DFT results

Crystal & Symmetry & Case & Method & Remark & Result \\
\hline
SnS-type PbGeSSe monolayer with Ge and Se on top and Pb and S on the bottom & - & relaxed from a polar start & DFT (LDA) & not checked against measurements & effective charge from the dipole moment per metal atom divided by its polar displacement 5.3 e \\
bare tetragonal SrTiO3(001), SrO-ended & - & ordered monolayer of the sulfonic acid C18H38O3S (R-SO3H → RSO3* + H*, R = octadecyl, H* on a surface anion), 4.95 molecules per nm², 3 per cell & optB88-vdW on rev-vdW-DF2 geometries & not checked against measurements & SAM formation energy per molecule vs the unfunctionalized surface and gas-phase precursor (negative if exothermic) -4.76 eV \\
monoclinic hafnium dioxide & P21/c & Nb_Hf–Si_Hf, charge +1 & DFT-r2SCAN & such values missed their lab check & initial-state O 1s core-level shift ΔEB with respect to the perfect crystal for the atom at 1.5 Å from the defect centre 0.10 eV; initial-state O 1s core-level shift ΔEB with respect to the perfect crystal for the atom at 1.6 Å from the defect centre -0.20 eV; initial-state O 1s core-level shift ΔEB with respect to the perfect crystal for the atom at 2.0 Å from the defect centre 0.73 eV; initial-state ΔEB(O 1s), defective minus perfect crystal, for a single atom 2.4 Å from the defect centre (lower signed value of 2 site types there) 0.45 eV; initial-state O 1s core-level binding energy shift relative to the pristine crystal for an atom 2.4 Å from the defect center (higher value of 2 inequivalent site types at that distance) 0.83 eV; initial-state O 1s core-level shift ΔEB with respect to the perfect crystal for the atom at 2.7 Å from the defect centre 0.31 eV \\
reaction Mo((CH3)3CN)2Cl2* → Mo((CH3)3CN)Cl2* + (CH3)3CN* on Mo(110) precovered with 11.4 H per nm² & - & 1.75 nm² cell & RPBE//rev-vdW-DF2 & - & reaction barrier measured from the adsorbed reactant 0.92 eV; transition-state energy referenced to the vapor-phase reactant 0.04 eV; ETS(covered) − ETS(clean), both relative to the gas phase 1.61 eV \\
Si vacancy with added 3 H near the interface of pseudomorphic Si0.75Ge0.25 on Si(001) & - & 3.4 Å into the Si0.75Ge0.25 from interface 1 & HISS & one site in one model; shallow levels aren't counted & q(EF = E_VBM), Si0.75Ge0.25 1 e; stable charge state at the CBM of Si0.75Ge0.25 -1 e \\
diamond (carbon) & - & Ir_C, charge 0, spin 1/2, about C3v symmetry, nucleus: C with 4 C at 1.54 to 1.56 Å, 3.08 Å from the atom with the most spin, mean of 3 alike & r2SCAN on HSE06 geometries & - & integrated spin magnetization in the atom's Voronoi volume 0.004 electrons \\
ferroelectric Pca2_1 HfO2(001) film sandwiched between Ti-terminated TiN(111) electrodes under short-circuit conditions & - & 8 cation planes thick, rock-salt TiN strained to fit the film, abrupt single-domain model, polarization counted from cubic fluorite, with 1/2 O removed and 1/2 F added for each outermost cation at its top interface, polarized toward the top interface & spin-polarized r2SCAN+rVV10 on geometries relaxed without spin & the same calculation in HSE06 missed its lab check & EC − EF at the interface that the polarisation points away from 1.07 eV; Schottky barrier for electrons ΦBn (P toward the contact) 0.97 eV; Schottky barrier for holes ΦBp (P away from the contact) 3.88 eV; EF − EV at the interface that the polarisation points towards 3.99 eV \\
a-InGaZnO4 surface at a coverage of 6.9 OH/nm² & - & band of the O-H stretch of hydrogen-bonded OH bonded to Ga and In (one mode per cell) at the reacting site before the step O-H* + WF6 → O-WF5* + HF, 1.2 nm² cell & rev-vdW-DF2 & one small patch, and a learned potential made the glass & mean internuclear distance r of the bonds taking part in the stretch 0.995 Å \\
amorphous Ta3N5 & - & one N2 molecule, at one cell's lowest site, centred 2.54 Å from the nearest atom of the undisturbed glass, closest contact N to Ta 2.33 Å & rev-vdW-DF2 on r2SCAN+rVV10 geometries & not checked against measurements; a learned potential made the glass; bonds of the glass change; for the intact gas, which may also react with the glass & solution energy E_sol (gas-phase reference, negative = bound) 0.80 eV \\
gas-phase abstraction Rh(EtCp)(chd) + F → Rh(cyclo[CH2CHCHCHCHCH])(EtCp) + HF & - & chd: 1,3-cyclohexadiene & collision theory for hard spheres 5 Å across & not checked against measurements; no saddle was found, and the real rate may be far lower & log10 of an upper limit on the rate constant (cm³ molecule⁻¹ s⁻¹) at 100 °C in the high-pressure limit -9.3; log10 of an upper limit on the rate constant (cm³ molecule⁻¹ s⁻¹) at 200 °C in the high-pressure limit -9.2; log10 of an upper limit on the rate constant (cm³ molecule⁻¹ s⁻¹) at 300 °C in the high-pressure limit -9.2; log10 of an upper limit on the rate constant (cm³ molecule⁻¹ s⁻¹) at 400 °C in the high-pressure limit -9.2 \\
InSb (F-43m) with Ca on 3.12% of the In sites (4.5×10²⁰ cm⁻³) & - & periodic array of neutral dopants, at the undoped r2SCAN+rVV10 lattice, no spin-orbit coupling & LAK on r2SCAN geometries & the same calculation in HSE06 missed its lab check & calculated ΔEg on doping (host-like band edges) 0.070 eV \\
reaction Ir(C2H4)2(acac)* → Ir(C2H4)(acac)* + C2H4* on Ir(211) precovered with 2.2 Si per nm² & - & 1.82 nm² cell, acac: acetylacetonate & optB88-vdW//rev-vdW-DF2 & the same calculation in rev-vdW-DF2 missed its lab check on clean surfaces' barriers; an adsorbed state may be short-lived; only an estimate, as no saddle converged & reaction barrier measured from the adsorbed reactant 0.65 eV \\
amorphous indium gallium zinc oxide with an atomic ratio of In:Ga:Zn = 2:1:2 & - & Ga atom (neighbours O at 1.81, 1.84 and 1.93 Å; H at 1.60 Å; nearest metal Ga at 3.05 Å; 1.6 Å from the defect) at an O vacancy holding two H (charge +2; as one H on metal and a hydroxyl; the missing O was bonded to 1 In, 1 Ga and 1 Zn; nearest metals Ga at 1.7 Å, In at 2.3 Å, Zn at 2.4 Å, In at 3.3 Å and Zn at 3.4 Å) & DFT-r2SCAN & not checked against measurements; a learned potential made the glass; without the cell's charged background, about 0.2 eV higher per unit of positive charge; with the core hole its sign may differ & initial-state contribution to the Ga 1s binding energy shift from the average over Ga atoms in the defect-free film 0.67 eV; initial-state gallium 1s core-electron binding energy minus that of the same atom without the defect 0.61 eV \\
bare zinc-blende ZnS(110) & - & surface Zn atom (bonded to 3 S, and to Cl of the adsorbate; level with the adsorbate-free surface's top heavy atom) beside reacted SiCl4 (split into Cl3Si (on S and Zn) and Cl (on Zn)), coverage 0.82 per nm² & PBEsol ΔSCF on r2SCAN+rVV10 geometries & its lab check passed, but had no case like this; its calibration, in a metal, may not carry over; other products may be lower & Zn 2p3/2 core-level binding energy (CLBE, from the surface's pre-adsorption vacuum level, aligned to one measured peak) 1027.20 eV \\
SiO2 (amorphous, dried, strained and exposed Si, free OH: 1.4/nm²) & - & C atom (bonded to 2 H, N and C; one of 4 alike) of intact adsorbed SiH2(NEt2)2, coverage 0.69 per nm² & HSE06 ΔSCF on r2SCAN+rVV10 geometries & its lab check passed, but had no case like this; one small patch, and a learned potential made the glass; the surface is metastable, as it has a lower form; at best metastable, as a reacted form is lower & C 1s core-level binding energy (CLBE, from the surface's pre-adsorption vacuum level, aligned to one measured peak) 292.13 eV \\
F on O's site in amorphous In-Ga-Zn oxide (In:Ga:Zn = 1:1:2) & - & charge +1, as a fluoride ion, with F bonded to Zn at 2.03 Å, In at 2.16 Å & DFT-r2SCAN & a learned potential made the glass & highest harmonic LVM wavenumber of the defect in a rigid host 348 cm-1; Bader partial charge on that fluorine -0.79 e \\
4H-SiC & P63mc & B on C's site next to Mg on Si's site, 4H polytype, charge -2, spin 1/2, on the quasi-cubic site of C and the quasi-cubic site of Si, about C3v symmetry, nucleus: C with 4 Si at 1.86 to 1.92 Å, 2.95 Å from the atom with the most spin, mean of 3 alike & PBEsol on HSE06 geometries & - & ¹³C Fermi contact term a 26.0 MHz; ¹³C anisotropic hyperfine parameter b (A∥ = a + 2b) 3.92 MHz; integrated spin magnetization in the atom's Voronoi volume 0.042 electrons \\
bare Rh(111) & - & band of the Al-C stretch of CH3 bonded to Al (mixed with the rock of CH3 bonded to Al; one mode per cell) at the reacting site before the step Cl* + AlMe2* → AlMe2Cl (earlier: AlMe2Cl monomer dissociates at its bond to Cl), 1.0 nm² cell & DFT-PBEsol & not checked against measurements & out-of-plane IR intensity per cell 26 km/mol \\
amorphous In-Zn oxide (In:Zn = 1:1) & - & O atom (neighbours Zn at 1.95 Å (which has 4 O), In at 2.10 Å (6 O), In at 2.12 Å (6 O), Zn at 2.34 Å (5 O)), defect-free, quenched sample 5, 1 eV broadening, energy scale calibrated to ZnO's measured peak & LAK with a full core hole on r2SCAN geometries & such values missed their lab check; a learned potential made the glass & oxygen K-edge photoabsorption onset (defined by σ reaching 0.25 Mb) 531.69 eV; O K-edge absorption centroid position in the 528–548 eV window 538.10 eV; position of the 1st of 3 absorption peaks at the O K edge 533.9 eV; position of the 2nd of 3 oxygen K-edge absorption peaks 538.0 eV; energy of the 3rd of 3 absorption maxima at the oxygen K edge 540.5 eV \\
Si0.5Ge0.5(100)-(2×1) with one H on each dimer atom, then O added at 1.6 per nm² & - & recoil ejection of SiHO from the surface, kick along the outward normal to the group SiHO as a whole with ligands that it shared with its neighbours, which has 2 Si-Ge and 1 O-Si bonds to the surface and whose Si lies 1.36 Å below the highest atom, 1.22 nm² cell at 0 K, one trajectory after a recoil of 10.34 eV & r2SCAN molecular dynamics & - & SiHO displacement along the outward normal at t = 93.61 fs 3.50 Å; SiHO displacement along the outward normal at t = 115.81 fs 4.01 Å \\
iridium dioxide (IrO2) & P42/mnm & S_i, most stable site, S takes a site of O and pushes that atom out, S next to 1 O, host O displaced off the lattice sites, S taken from H2S with release of H2 & PBEsol on rescaled r2SCAN geometries & not checked against measurements & solution energy without ZPE correction 4.27 eV; ΔE_sol (with r2SCAN ZPE correction) 4.24 eV \\
carbon interstitial (C_i) in the vicinity of the SiO2–4H-SiC(1-100) interface & - & 1.0 Å into the amorphous SiO2 from interface 2, bonded to 1 C + 3 Si at charge +2, bonded to 1 C + 2 Si at charge -2 & HISS & one site in one model; shallow levels aren't counted; includes a wider rearrangement of the stack; the defect moves or rebonds away from this site; its depth differs with its charge & equilibrium charge state for EF = E_VBM of 4H-SiC 2 e; q at EF = E_CBM (4H-SiC) 0.00 e \\
zirconium trialuminide (Al3Zr) & I4/mmm & chlorine atoms randomly occupying zirconium lattice sites, D023 structure, 5.8 per 100 lattice sites, or 23% of the Zr sites & DFT-PBEsol & many defects may have changed form on relaxing & theoretical density 3.79 g/cm^3; ΔV/V0 vs. the defect-free crystal with equal site count (uncertainty ≥ 0.5 percentage points) 2.2 % \\
bare Pd(111) & - & ordered monolayer of the carboxylic acid C19H38O2 (R-COOH → RCOO* + ½ H2, R = octadecyl), 4.36 molecules per nm², 2 per cell & optB88-vdW on rev-vdW-DF2 geometries & not checked against measurements; r2SCAN+rVV10's magnetism here may be an artefact & SAM formation energy per molecule vs the unfunctionalized surface and gas-phase precursor (negative if exothermic) -2.49 eV \\
abstraction reaction CrO2Cl2 + CH3 → CrO2Cl + CH3Cl in the gas phase & - & - & ωB97X-D3(BJ) & - & entropy of activation at 298 K and 1 bar (doublet pathway, from separated reactants) -110.8 J/(mol K); vibrational zero-point component of Δ‡H on the doublet PES referenced to the separated reactants 5.6 kJ/mol \\
ordered In0.25Al0.75As & P-43m & Pb_In, an ordered alloy & DFT-r2SCAN & - & Bader charge of the Pb atom in charge state +1 0.60 e; Bader charge of the Pb atom in charge state 0 0.59 e; Bader charge of the Pb atom in charge state -1 0.58 e \\
amorphous indium gallium zinc oxide with an atomic ratio of In:Ga:Zn = 1:3:2 & - & O atom (of a hydroxyl; neighbours Zn at 1.91 Å (which has 4 O), Zn at 2.01 Å (4 O), Zn at 2.09 Å (5 O); H at 0.993 Å; 0.99 Å from the defect) at interstitial H (charge +1; as a hydroxyl; nearest metals Ga at 2.3 Å, Zn at 2.4 Å, Zn at 2.4 Å, Ga at 2.7 Å and Zn at 2.7 Å) & LAK with a full core hole on r2SCAN geometries & such values missed their lab check; a learned potential made the glass & defect-induced shift of the same atom's O K-edge onset 1.66 eV; O K-edge NEXAFS centroid shift referenced to the same atom without the defect 1.01 eV \\
cadmoselite (cadmium selenide) & - & Bi_Cd & DD-RSH-CAM & a further charge may be stable; a charge may not be stable & highest stable charge state 2 e \\
amorphous indium-zinc oxide (2:1 In:Zn) & - & O atom (bonded to 1 In and 3 Zn; 2.75 Å from the defect) at interstitial H (charge -1; as a hydroxyl; nearest metals In at 2.5 Å, Zn at 2.5 Å, In at 2.6 Å, In at 2.7 Å and In at 3.0 Å) & HSE06 on r2SCAN geometries & such values missed their lab check; a learned potential made the glass; it may ionize in a larger cell; metals trap two of the electrons, and in HSE06 such forms are almost never as stable as charge +1 & ¹⁷O quadrupole coupling constant (C_Q) 2.79 MHz \\
Lu-doped antipolar orthorhombic Pbca HfO2 with 6.25% Lu on the cation sites and 1.56% charge-compensating O vacancies on the O sites & - & clamped to the polar phase's (111) plane at -2% biaxial strain, in its own lowest orientation, one quasi-random Hf30Lu2O63 cell & r2SCAN+rVV10 & not checked against measurements & energy referenced to the polar Pca21 film -17.3 meV per formula unit \\
amorphous indium-gallium oxide (2:1 In:Ga) & - & O atom (bonded to 2 In and 2 Ga at 1.87 to 2.42 Å), defect-free, quenched sample 5 & DFT-r2SCAN & such values missed their lab check; a learned potential made the glass & ¹⁷O quadrupole coupling constant (C_Q) 2.43 MHz; quadrupolar asymmetry parameter ηQ 0.75 \\
GaSe-type In2SSe bilayer (upper layer Se-In-In-S, lower layer S-In-In-Se, from the bottom) sliding from AbbA BccB to AbbA CaaC stacking & - & sites lettered from the bottom, anions in capitals & rev-vdW-DF2 & the same calculation in r2SCAN+rVV10 missed its lab check; sensitive to the choice of valence shells & domain wall width w_shear (FK model) 3.54 nm \\